First-principles data

optB88-vdW on rev-vdW-DF2 geometries gives an ordered monolayer of the sulfonic acid C12H26O3S (R-SO3H → RSO3* + ½ H2, R = dodecyl) on clean Pt(111) single-crystal surface (3.75 molecules/nm², 1 per cell) (remark: this kind of calculation missed its lab check; such changes were mostly too negative; noisy by about 0.05 eV) a change in work function on coating of -0.20 eV.